Simulation summary

Formula & Space group & Theory & Remark & ΔE vs. P4mm order [meV per atom] \\
\hline
TaNbWMo & Imm2 & DFT-LDA & doubtful: it includes the strain energy of another functional's geometry & 1.030 \\
FeCo2Ir2ZnGa2 & P-4m2 & HSE & doubtful: it includes the strain energy of another functional's geometry & -36.55 \\
Sc2YAlN4 & Cm & HSE & - & -40.32 \\
Re2AlGaSi2 & Pmma & PET-OMAD-S (machine-learned potential) & - & 7.760 \\
K2Mg2SbBi & I-4m2 & rSCAN & doubtful: it includes the strain energy of another functional's geometry & -0.450 \\